First-principles data

1. Ti2Co (space group Fd-3m, no. 227): r²SCAN+SOC D(E) averaged from about 0.4 eV below to about 0.4 eV above E_F 1.115 states/eV per atom